According to B2GP-PLYP-D3(BJ)//ωB97X-D3(BJ), the gas-phase dissociation AlMeF2 → AlMeF + F (remark: not checked against measurements) has an energy required to break the bond at T = 0 K of 6.77 eV.
At the transition-state theory on ωB97M-V//r2SCAN+rVV10 level, HfI4 adsorbed on β-Si$_3$N$_4$(0001) with 6.0 × 10¹⁴ cm⁻² OH and 6.0 × 10¹⁴ cm⁻² NH (1.50 nm² of surface per supercell) (remark: not checked against measurements; includes a surface proton's move; the slab has a lower form) shows an Arrhenius activation energy of molecular desorption at 250 °C of 1.76 eV, a log10 of the rate coefficient for molecular desorption in s⁻¹ at 150 °C of -2.6, a log10 of the rate coefficient for molecular desorption in s⁻¹ at 250 °C of 1.4, a log10 of the rate coefficient for molecular desorption in s⁻¹ at 350 °C of 4.1 and a log10 of the rate coefficient for molecular desorption in s⁻¹ at 450 °C of 6.0.
At the ωB97M-V//ωB97X-D3(BJ) level, the gas-phase protolysis GeH4 + HI → GeH3I + H2 shows an enthalpy of reaction at 298 K of -60.9 kJ/mol, a Gibbs free energy of reaction at 100 °C and 1 bar of -57.3 kJ/mol, a Gibbs free energy of reaction at 200 °C and 1 bar of -56.7 kJ/mol, a Gibbs free energy of reaction at 300 °C and 1 bar of -56.3 kJ/mol and a Gibbs free energy of reaction at 400 °C and 1 bar of -56.1 kJ/mol.
According to r2SCAN+rVV10, silicon atom replacing selenium in a free-standing 1T-PtSe$_2$ monolayer (remark: a lower bound, as the guest's own compounds aren't counted; not checked against measurements) has a neutral defect formation energy (Pt-rich, Si from diamond-structure Si) of 0.49 eV and a neutral defect formation energy (Se-rich, Si from diamond-structure Si) of 1.02 eV.
At the LDA level, a bilayer of H-MoSTe (S-Mo-Te from the bottom) on WSe2 in AbA AbA stacking (sites lettered from the bottom, anions in capitals, strained to a common lattice) (remark: not checked against measurements) shows a total energy minus that of the AbA BcB stacking sequence of 87.38 meV per unit cell, an interlayer separation measured between the facing planes of atoms of 3.687 Å and a Δφ (electrostatic potential in vacuum, above minus below) of 1335.7 mV.
At the harmonic transition-state theory on RPBE//rev-vdW-DF2 level, surface decomposition of MoOCl* to MoCl* + O* on the Si termination of Mo$_3$Si(110) (remark: no saddle was found on the path) shows a 200 °C forward rate constant, log10(k/s⁻¹) of 4.2, a 300 °C forward rate constant, log10(k/s⁻¹) of 5.9, a 400 °C forward rate constant, log10(k/s⁻¹) of 7.1 and a log10(k$_{rev}$/s⁻¹) at 300 °C, per site at unit coverages of 8.3.
At the r2SCAN level, a Zn atom (bonded to 3 O; to 4 O without the defect; 2.65 Å from the defect) at an O vacancy (charge 0; the missing O was bonded to 1 In, 1 Ga and 1 Zn; nearest metals In at 1.6 Å, Ga at 1.6 Å, Zn at 2.7 Å, Zn at 3.1 Å and Ga at 3.4 Å) in amorphous InGaZnO4 (remark: such values missed their lab check; a learned potential made the glass) shows a ⁶⁷Zn quadrupole coupling C_Q (eQV_zz/h) of 41.8 MHz and an EFG asymmetry parameter η of 0.60.
According to r2SCAN+rVV10, a ferroelectric o-phase (Pca21) Hf$_{0.5}$Zr$_{0.5}$O$_2$ (001) layer between two grounded W (110) contacts (bcc tungsten constrained to the film's in-plane cell, ordered alloy 8 cationic layers thick, one domain, sharp interfaces, 1/2 surplus hydrogen per outer-layer cation on the top-electrode side, polarization defined against cubic fluorite and pointing to that side) (remark: not checked against measurements) has a ratio of the out-of-plane polarization in the middle of the film to that of the bulk of 105 %.
At the HSE06 level, Pd on Si's site next to interstitial H in diamond cubic Si (Fd-3m) (charge 0, spin 1/2, about C1 symmetry, nucleus: Si with 3 Si at 2.33 to 2.37 Å, 1 Pd at 2.41 Å and 1 H at 2.57 Å, with the most spin) (remark: the isotropic part lacks core polarization) shows a Si-29 contact hyperfine constant of -153 MHz and an anisotropic part b of the silicon-29 hyperfine interaction (where A∥ = a + 2b) of -30.0 MHz.
At the LAK on r2SCAN geometries level, a Zn atom (bonded to 4 O at 1.94 to 2.05 Å) in a-In–Ga–Zn–O with cation ratio In:Ga:Zn = 2:1:1 (defect-free, melt-quenched sample 3) (remark: such values missed their lab check; a learned potential made the glass) shows a ⁶⁷Zn quadrupole coupling C_Q (eQV_zz/h) of 22.5 MHz.
At the ωB97X-D3(BJ) level, gaseous C2F4⁺ (doublet, cation of: tetrafluoroethylene) shows a ZPE correction of 0.624 eV, a harmonic frequency of the softest vibrational mode of 147 cm^-1 and a harmonic wavenumber of the highest-frequency mode of 1759 cm^-1.
According to r2SCAN, interstitial O in amorphous In-Zn-O with an In/Zn atomic ratio of 1/3 (at a site where it rests at charge 0 as a peroxide ion, with O bonded to Zn at 1.98 Å, In at 2.13 Å, and O bonded to Zn at 1.95 Å, Zn at 2.16 Å, Zn at 2.19 Å) (remark: a learned potential made the glass; not checked against measurements, and a related check on crystals missed; a single hole may be bound too weakly; one site in one model) has a charge-state transition level (0/-) under the CBM of 0.75 eV, a charge-state transition level (-/2-) under the CBM of 0.51 eV, an acceptor ionization energy (0/-) of 0.19 eV and a charge-state transition level (-/2-) referenced to the VBM of 0.44 eV.
At the rev-vdW-DF2 level, the reaction CHCHCHCHCCHC* → CHCHCCHC* + C2H2* on Rh(111) (remark: this method missed its lab check) shows an E$_a$ from the adsorbed reactant of 1.16 eV.
According to r2SCAN+rVV10//rev-vdW-DF2, surface decomposition of Al(CH$_3$)$_2$I* to Al(CH$_3$)$_2$* + I* on the Al termination of Al$_3$Ta(110) (remark: the same calculation in rev-vdW-DF2 missed its lab check; the top lies below the separated reactants or products) has an E$_a$ from the adsorbed reactant of 0.28 eV and a saddle-point energy with respect to the gaseous reactant of -1.50 eV.
According to ωB97X-D3(BJ), the exit-channel complex of the gas-phase TiCl$_4$ + CH$_3$ → TiCl$_3$ + CH$_3$Cl abstraction (total electron spin 1/2) has a molar entropy at 298 K and 1 bar referenced to the isolated reactants of -107.7 J/(mol K), a Σq_Hirshfeld (atoms of reactant 1) of -0.19 e and a N$_α$ − N$_β$ on the first reactant fragment of 0.99.
At the transition-state theory on r2SCAN+rVV10 level, the reaction MoO2Cl2 → MoO2Cl* + Cl* at a full inhibitor layer of 1,2,4-triazole (bound by triazole → C2H3N3*; 2.6 per nm²) on bare Mo(110) (1.54 nm² cell, gas at 10 Pa) (remark: not checked against measurements; the product can fall back, so it assumes a further step that takes 1 s; with estimated vibrations) shows a log10 of the site-normalised net rate (s⁻¹) at 250 °C, parallel reactions not considered of -0.3, a log10 of the site-normalised net rate (s⁻¹) at 400 °C, parallel reactions not considered of 1.1 and a log10 of the site-normalised net rate (s⁻¹) at 550 °C, parallel reactions not considered of 0.9.